Computed values

According to HSE06 on r²SCAN geometries, an In atom (bonded to 4 O; to 5 O without the defect; 2.75 Å from the defect) at an O vacancy (charge +2; the missing O was bonded to 2 In, 1 Ga and 1 Zn; nearest metals Zn at 2.5 Å, In at 2.5 Å, Ga at 2.7 Å, In at 2.8 Å and Zn at 3.1 Å) in amorphous InGaZnO4 (remark: such values missed their lab check, which had only other elements; a learned potential made the glass) has an indium-115 quadrupolar coupling C_Q of -139 MHz.